half-Heusler MgNiSb by r2SCAN with spin–orbit coupling (remark: not checked against measurements) → combined area of the spin-up and spin-down Fermi surfaces 28.5 Å⁻², v$_F$ (Fermi-surface average) 7.26 ×10⁵ m/s, electronic density of states at the Fermi energy, N(E$_F$) 0.473 states/(eV atom)
ligand redistribution Ni(CH2CHCH2)2(g) + AlCl3(g) → Ni(CH2CHCH2)Cl(g) + Al(CH2CHCH2)Cl2(g) by r2SCAN-D4//ωB97X-D3(BJ) (remark: not checked against measurements) → reaction enthalpy ΔH$_r$ (298 K) 123.8 kJ/mol
(111) face of TiN with a full O adlayer, one-third H-capped, occupying the positions of the missing next N layer, C atom (in C4H12N, which has no bond to the surface; bonded to 2 H, N and C) of reacted BuNH2 (turned into C4H12N (with H from the slab, with no bond to the surface)), coverage 1.08 per nm² by PBEsol ΔSCF on r2SCAN+rVV10 geometries (remark: its lab check passed, but had no case like this; an idealized termination; other products may be lower; a charge-transfer final state, so the main line may lie higher) → Fermi-referenced C 1s XPS binding energy calibrated to a single measured peak 287.97 eV
α-cristobalite SiO$_2$(101) slab bearing 4.9 fluorine atoms per square nanometer, recoil ejection of F from the surface, kick along the outward normal to the F atom, which has 1 F-Si bond to the surface and is outermost, 1.63 nm² cell at 0 K by HSE06 on r2SCAN geometries (remark: not checked against measurements) → neutral F removal energy at frozen geometry 6.93 eV
adsorbate-free CoSi$_2$(111) cut to expose an intact Si-Co-Si sandwich layer, Cl atom (bonded to In, and to Si of the surface; one of 2 alike) of intact adsorbed InCl3, coverage 0.91 per nm² by PBEsol ΔSCF on r2SCAN+rVV10 geometries (remark: not checked against measurements; at best metastable, as a reacted form is lower) → ΔBE(Cl 2p3/2) vs. Cl bonded to In in InCl$_3$(g) (adsorbate-free surface work function Φ added) -2.11 eV
wz-AlN:Ca,Zr with 8.33% Ca and 8.33% Zr as percentages of all cation sites, (0001) film at 0% biaxial strain, one quasi-random Al40Ca4Zr4N48 cell, single domain by LDA (remark: not checked against measurements) → elastic stiffness constant C$_{11}$ 321 GPa, elastic stiffness constant C$_{12}$ 143 GPa, elastic stiffness constant C$_{13}$ 123 GPa, elastic stiffness constant C$_{33}$ 274 GPa, elastic stiffness constant C$_{44}$ 95 GPa
amorphous gallium-zinc oxide (1:5 Ga:Zn), O atom (bonded to 4 Zn; 3.39 Å from the defect) at interstitial H (charge -1; as a hydroxyl; nearest metals Zn at 2.4 Å, Zn at 2.4 Å, Zn at 2.6 Å, Zn at 2.6 Å and Zn at 2.7 Å) by HSE06 on r2SCAN geometries (remark: such values missed their lab check; a learned potential made the glass; metals trap two of the electrons, and in HSE06 such forms are almost never as stable as charge +1; includes a lasting rearrangement of the glass) → ¹⁷O quadrupolar coupling constant C_Q 4.59 MHz
single In atom on freestanding graphene containing a C monovacancy at 6% biaxial tension by r2SCAN+rVV10 (remark: this method missed its lab check) → binding strength at the deepest site, measured from the isolated atom (positive if bound) 3.72 eV, relative energy of the permeation transition state (reference: isolated atom) -3.34 eV, relative energy of the deepest site (zero: In atom in its bulk) -1.08 eV, ΔE$_{TS}$ for passing through the sheet (ref. bulk In) -0.70 eV
tetragonal (P42/nmc) Hf0.5Zr0.5O2 with Gd on 6.25% of the cation sites, Sc on 6.25% of the cation sites and compensating vacancies on 3.12% of the O sites, stress-free, one quasi-random Hf14Zr14Gd2Sc2O62 cell by HSE (remark: the same calculation in r2SCAN+rVV10 missed its lab check; the tetragonal cell is distorted, and is tetragonal only on average) → mean strain-clamped static permittivity, electronic plus ionic 34.8, lowest principal static κ at fixed strain 21.7, intermediate principal low-frequency dielectric constant at constant strain, ionic plus electronic 33.2, maximum principal value of the clamped static dielectric tensor (constant strain) 49.5
gaseous n-C4F9, name: nonafluorobutyl radical by ωB97M-V//ωB97X-D3(BJ) → C 2p character of the excess-electron orbital in the relaxed anion 54 %, F 2p character of the excess-electron orbital in the relaxed anion 22 %, C 2s character of the excess-electron orbital in the relaxed anion 19 %, fraction of the excess-electron orbital not spanned by the occupied free-atom shells at the anion equilibrium geometry 6 %, rms radius of the added electron's orbital at the anion equilibrium geometry 1.4 Å
reaction Ti(CH3)2Cp2(g) + 7 AlH3(N(CH3)3)(g) → Al3Ti(s) + 2 AlCp(g) + 2 AlH2(CH3)(g) + 7 N(CH3)3(g) + 17/2 H2(g) by CCSD(T) with measured sublimation enthalpies and rev-vdW-DF2's formation energy of the solid → ΔH$_{rxn}$(298 K) 4.40 eV
ordinary In–O bond in the vicinity of the interface of amorphous Al$_2$O$_3$ on amorphous InGaZn$_4$O$_7$, 2.0 Å into the amorphous InGaZn4O7 from interface 2, total charge 0, reaction: among the atoms of In-O + HF, a step that breaks In-O, Zn-F, Zn-O, Zn-O, O-H and Al-O and forms In-F, Zn-O, Zn-O, Zn-F, O-Al, Al-O and O-H by r2SCAN+rVV10 (remark: one path at one site in one model; a more direct path may be much lower; not checked against measurements) → forward activation energy 0.43 eV, reverse reaction barrier 0.94 eV
a-Si$_3$N$_4$ with 4.3 NH$_2$/nm² and 4.3 NH/nm², SiH4 adsorbed, 1.16 nm² cell by ωB97M-V//r2SCAN+rVV10 (remark: not checked against measurements; one patch of a glass that a learned potential made; the slab has a lower form) → molecular ΔE$_{ads}$ (negative for binding) -0.42 eV
the gas-phase dissociative electron attachment e⁻ + SnHMe2 → SnHMe⁻ + CH3 by PBE0-D3(BJ)//ωB97X-D3(BJ) (remark: not checked against measurements) → E$_{th}$ (thermochemical, 0 K) 0.76 eV
gaseous WCl2Br⁺, triplet, cation of: bromodichlorotungsten by ωB97X-D3(BJ) (remark: a ground state's spin is unsure) → distance from central W to ligand Cl 2.169 Å, tungsten–bromine distance 2.323 Å, Br–W–Cl angle 114 deg, chlorine–tungsten–chlorine angle 131 deg
a-InGaZnO$_4$ obtained at a quenching rate of 3 K ps⁻¹, O atom (neighbours Zn at 1.94 Å (which has 4 O), In at 2.07 Å (6 O), In at 2.10 Å (6 O)), defect-free, quenched sample 3, 1 eV broadening, energy scale calibrated to ZnO's measured peak by r2SCAN with half a core hole (remark: not checked against measurements; a learned potential made the glass) → O K-edge σ$_{abs}$ at peak 1 of 5 0.87 Mb, oxygen K-edge photoabsorption cross section at peak 2 of 5 0.94 Mb, O K-edge absorption cross section at the 3rd of 5 peaks 0.96 Mb, O K-edge absorption cross section at the 4th of 5 peaks 0.42 Mb, O K-edge absorption cross section at the 5th of 5 peaks 0.43 Mb